intermetallic Ba2Rh [Cmcm]
functional: DFT (PBE)
formation enthalpy: -0.10 eV per atom

Th2Ge2As [I4/mmm], (112)-oriented surface
functional: r2SCAN+rVV10
E_vac − EF: 3.70 eV

silver copper iodide AgCu2I3 [Imm2]
functional: hybrid DFT (HSE06)
calculated bandgap: 2.49 eV

BaSrCu4O4 [I-4m2]
functional: hybrid DFT (HSE06)
calculated bandgap: 2.83 eV

GaP doped to 10^17.7 cm⁻³ with beryllium, grown at 900 °C in 10^−2 bar of hydrogen with the anion chemical potential a fraction 0.45 of the way from the anion-poor to the anion-rich limit, and subsequently annealed at 500 °C
functional: VASP (PBEsol with hybrid band edges)
base-10 logarithm of the hole concentration per cm³: 17.64
acceptor energy level: 0.0392 eV
dopant supersaturation: -0.794 eV

barium metaborate [Pbcn]
functional: DFT (r2SCAN)
surface energy weighted by Wulff facet area fractions: 0.44 J/m²
Wulff area fraction of the main facet family: 43 %
flatness of the equilibrium crystal habit: 1.58
degree of elongation of the equilibrium particle shape: 1.51
ECS sphericity: 0.80
energy of formation for a particle 5 nanometres in size: -2.826 eV per atom

Sn site in siliceous SSZ-35 (STF) with 2 Ge atoms
functional: our DFT code (PBE-D3)
host–guest binding energy for CH3CN: 78.3 kJ/mol
mass density: 2.03 g/cc
maximum diameter of a sphere that can diffuse through: 4.4 angstrom

SnS, doped with 10^19.85 cm⁻³ Na, grown at 470 °C with anion share 0.5
functional: our DFT code (r2SCAN)
remark: in holes, at the solubility limit
log10 of the doping limit per cubic centimeter: 20.41

HfO2: polar orthorhombic HfO2 with 1 N, 1 Zr and 3 H added, and 1 Hf and 1 O removed, in charge state +2, structure b88c4a
functional: our DFT code (PBEsol)
total energy change from the initial state: 0.00 eV

sodium gadolinium sulfide [R-3m]
functional: DFT (PBEsol)
formation enthalpy: -1.87 eV per atom

K2Si4O9 [P63/m]
functional: DD-r2SCANH
energy by which the lowest direct gap exceeds the band gap with the DD-r2SCANH functional: 0.38 eV

MgSeO3 [R-3]
functional: r2SCAN+rVV10
mass density: 3.88 g/cc
signed distance to the hull of all other phases (positive above): 31 meV atom⁻¹
cohesion energy: 4.40 eV per atom

intermetallic YbRh [Pm-3m], (211)-oriented surface
functional: r2SCAN+rVV10
specific surface energy: 1.76 J/m²

perovskite KMgF3 [Pm-3m]
functional: hybrid DFT (HSE06)
calculated min. direct gap: 9.96 eV

Pb2LaO3I [Pmma]
functional: r2SCAN+rVV10
cell volume per atom: 22.0 Å3/atom

aluminum molybdenum sulfide AlMo6S8 [P1], (001)-oriented surface
functional: RPBE
hydrogen adsorption energy calculated with the RPBE functional: -0.53 eV